Computed values

| Formula | Space group | System | Functional | Remark | Atomic spin population (Voronoi partitioning) [electrons] |
|---|---|---|---|---|---|
| zinc blende carborundum | - | copper incorporated on the silicon sublattice, 3C polytype, charge -1, spin 1, about C3v symmetry, nucleus: Cu with 4 C at 1.99 to 2.02 Å, part of the defect and with the most spin | PBEsol on HSE06 geometries | - | 0.492 |
| hafnium dioxide | Pca21 | zirconium–carbon complex (Zr_Hf–C_O), charge -1, spin 1/2, on the O site with 4 Hf at a mean 2.18 Å, about C1 symmetry, nucleus: Hf with 7 O at 2.04 to 2.25 Å, 4.22 Å from the atom with the most spin | DD-PBE0 on HSE06 geometries | this charge is never the stable one; the electron may be partly the host's own | 0.004 |